Calculated properties

KLaO6Ti2 (Cm), indium atom occupying a titanium lattice site (site 2 of 2), 1 out of 6 by MACE-MPA-0+D3(BJ) (machine-learned potential) (remark: doubtful) → ΔE_sub 6.1 eV
BiSbSe2Te, free-standing 2D crystal by PBE+D3(BJ) (remark: doubtful) → valence band maximum below the vacuum level 5.2 eV